Computed values

crystal; case; theory; remark; result
Si(100)-(2×1), with one OH and one H on each dimer, and every OH on the same side of the row; "band of the bend of OH bonded to Si (mixed with the motion of the slab's own bonds; 4 modes per cell), 1.2 nm² cell"; r2SCAN+rVV10; -; relative contribution of the named vibration to the band 76 %
gas-phase dissociation AgCl(C2H4)⁻ → Ag(C2H4)⁻ (as loosely held pieces) + Cl; -; ωB97M-V//ωB97X-D3(BJ); not checked against measurements; energy change on dissociation at 0 K 3.83 eV
a-SiBCN (8 at.% H, Si28B24N54C8H10 supercell); reaction B-C + NH3 → B-NH2 + H-C of one molecule with one B-C bond, at one 1.57 Å bond picked as typical, with the attacked B bonded to 2 N and 1 C, and the leaving C to 2 B and 2 Si at angles of 108°, 113° and 114° to the bond; r2SCAN on r2SCAN+rVV10 geometries; "the same calculation in r2SCAN+rVV10 missed its lab check on reaction energies; the glass is a bond-switching model; this glass's gap and easiest reactions may be those of defects"; E(product) − E(empty glass) − E(free molecule) 0.36 eV
SiO2(101) surface (α-cristobalite) bearing 4.9 OH/nm² as single silanols; "reaction O-AlMe2* → O-Al(CH2)* + CH4 (hydrogen transfer between ligands; following O-H* + AlMe3 → O-AlMe2* + CH4; the grafted Al is bonded to one O and one OH of the surface), 1.63 nm² cell"; transition-state theory on rev-vdW-DF2//r2SCAN+rVV10; "not checked against measurements; a lower path may exist"; "log10[k(100 °C)/s⁻¹] -25.6; log10[k(200 °C)/s⁻¹] -17.4; log10[k(300 °C)/s⁻¹] -12.0; log10[k(400 °C)/s⁻¹] -8.3"